rev-vdW-DF2 gives the reaction cyclo[CH(SiI)CHCHCHCH]* → cyclo[CH(Si)CHCHCHCH]* + I* on Ni-terminated δ-Ni2Si(100) (axes b < a < c) an I-Si bond length in the transition state (breaking bond) of 3.04 angstrom, a rigid-slab imaginary frequency at the first-order saddle point, given as a positive number of 40 cm^-1, a total net Bader charge of the adsorbed species in the TS geometry of -0.13 e and a zero-point energy correction to the forward activation energy of 0.00 eV.